| formula | space group | system | method | remark | result |
|---|---|---|---|---|---|
| α-cristobalite SiO2(101) surface with 4.9 single silanol groups per nm² | - | band of the Si-O stretch of OH bonded to Si (3 modes per cell) at the reacting site after the step O-HfCl3* + MeNH2 → O-HfCl2(NHMe)* + HCl (earlier: HfCl4 binds at O-H and loses Cl as HCl), cell covering 1.6 square nanometres | r2SCAN+rVV10 | not checked against measurements; the product may have lower forms | infrared band strength per cell for out-of-plane polarisation 89 km/mol |
| SiO2/4H-SiC(1-100) interface | - | Si atom (bonded to 2 O at 1.64 to 1.66 Å, 1 C at 1.97 Å and 1 Si at 2.48 Å; 1.4 Å from the defect's centre; 1.6 Å into the amorphous SiO2 from the interface) at an O vacancy (charge 0; 2.6 Å into the amorphous SiO2 from the interface) in a stack | HSE06 | one small model of the interface | IAO atomic charge of silicon in the electronic ground state 1.17 e |
| Si diffusion along the Σ13 (31-40)[0001] symmetric tilt grain boundary in hcp Ru | - | - | PBEsol | the same calculation in r2SCAN missed its lab check | Q along [0001] (formation + migration) 2.86 eV; Q along [5-720] (formation + migration) 3.63 eV; change in diffusion activation energy from bulk to boundary (direction of lowest activation energy) -1.76 eV; lowest grain-boundary diffusion activation energy relative to bulk, including the segregation energy -3.23 eV |
| gas-phase abstraction by OH from Cu(acetylacetonate)2, giving Cu(CH3C(O)CHC(CH2)O)(acetylacetonate) + H2O | - | acac: acetylacetonate | ωB97X-D3(BJ) | - | ΔS_rxn at 298 K and 1 bar 11.0 J/(mol K) |
| Si/Ti-terminated TiSi(210) with one Si atom 3.4 Å below the surface replaced by Mg | - | b shortest, a longest axis (b < c < a) | RPBE on rescaled rev-vdW-DF2 geometries | the same calculation in rev-vdW-DF2 missed its lab check on pure metals | substitution energy of Mg for Si relative to bulk Mg and bulk Si 2.78 eV; segregation energy relative to the equivalent site 5.0 Å below the surface (negative if this site is favored) 0.17 eV |
| underdense amorphous InGaZnO4 of density 5.53 g/cm³ | - | O atom (neighbours Ga at 1.82 Å (which has 4 O), Ga at 1.83 Å (4 O), In at 2.10 Å (5 O)), no defects, quench #8, broadening = 1 eV, energy calibrated to expt. ZnO peak | LAK with a full core hole on r2SCAN geometries | such values missed their lab check; a learned potential made the glass | leading-edge position of the O K-edge XAS at σ_abs = 0.25 Mb 532.39 eV; O K-edge XAS intensity-weighted average energy (IWAE, 528–548 eV) 538.98 eV; photon energy of the 1st of 2 absorption maxima at the oxygen K edge 533.6 eV; E_peak (O K-edge XAS, 2nd of 2 peaks) 537.5 eV |
| NbN | Fm-3m, no. 225 | sheared along [1-10] on the (110) plane with hydrostatic pressure held at 4 GPa, remaining stresses relaxed, stress and strain referenced to the hydrostatically compressed crystal | r2SCAN | not checked against measurements; in r2SCAN the structure is unstable, or nearly so, even before it's strained; earlier instabilities weren't tested | ideal shear strength (first maximum of the true stress) 27.9 GPa; engineering shear strain at peak shear stress 17.5 % |
| AlIn3As4 | P-43m, no. 215 | aluminum-site gadolinium (Gd_{Al}), ordered alloy, chemical potentials referenced to the elemental phases | r2SCAN+rVV10 with HSE06 band edges | the guest's 4f shell is frozen; not checked against measurements | defect formation energy with EF halfway between the VBM and CBM -0.70 eV; most stable charge state with the Fermi level at midgap 0.00 e |
| gaseous SiHMeCl2 | - | name: dichloro(methyl)silane | G0W0@ωB97X-D3(BJ)//ωB97X-D3(BJ) | - | negative of the energy of occupied level 1 relative to vacuum, counted from the highest, degenerate levels grouped 11.5 eV; negative of the energy of occupied level 2 relative to vacuum, counted from the highest, degenerate levels grouped 11.9 eV; negative of the energy of occupied level 3 relative to vacuum, counted from the highest, degenerate levels grouped 12.3 eV; negative of the energy of occupied level 4 relative to vacuum, counted from the highest, degenerate levels grouped 13.8 eV; negative of the energy of occupied level 5 relative to vacuum, counted from the highest, degenerate levels grouped 14.0 eV; negative of the energy of occupied level 6 relative to vacuum, counted from the highest, degenerate levels grouped 15.3 eV |
| gaseous C3F8 | - | name: octafluoropropane | G0W0@ωB97X-D3(BJ)//ωB97X-D3(BJ) | not checked against measurements | negative of the energy of occupied level 14 relative to vacuum, counted from the highest, degenerate levels grouped 27.1 eV; negative of the energy of occupied level 15 relative to vacuum, counted from the highest, degenerate levels grouped 39.4 eV; negative of the energy of occupied level 17 relative to vacuum, counted from the highest, degenerate levels grouped 41.0 eV |
| excess In atom in non-crystalline CaMgSi2O6 | - | defect charge +1, ensemble average over cells | HSE06 on r2SCAN geometries | not checked against measurements; a learned potential made the glass; a lower path may be missing | migration barrier over 10 Å from the lowest-energy site 2.30 eV |
| ZB GaAs | - | zinc–vacancy defect pair (Zn_{Ga}–Vac_{Ga}), total magnetic moment 0 μB for q = -2 and 1 μB for q = -3 | DD-r2SCAN | the same atoms are lower as another defect; the spin is unsure; a lower electronic state was found; the pair isn't bound at some charges; one vibration describes it poorly; such barriers missed their lab check, and real ones can be far lower | classical thermal barrier for electron capture from the 1D configuration-coordinate model, starting charge state -2 0.01 eV |